[r2SCAN+U+rVV10] hexagonal WCl₃ (space group P6₃/mcm, hexagonal): bulk modulus = 15 GPa
[r2SCAN+rVV10] CsDyZnTe3 (space group Cmcm): bulk modulus = 23 GPa
[r2SCAN] hexagonal Mg₂InB₂ (space group P6₃/mmc, hexagonal): bulk modulus = 90 GPa
[r2SCAN] monoclinic BiNiO₃ (space group P2₁/c, monoclinic): bulk modulus = 140 GPa
[r2SCAN] Heusler Pd₂HfAl: bulk modulus = 169 GPa
[r2SCAN] hexagonal GaAl₅ (space group P6₃/mmc, hexagonal): bulk modulus = 87 GPa
[r2SCAN+U] monoclinic Ca₂V₂O₇ (space group P2₁/c, monoclinic): bulk modulus = 70 GPa
[r2SCAN+U] rhombohedral Zn₂W₃O₈ (space group R3m, rhombohedral): bulk modulus = 159 GPa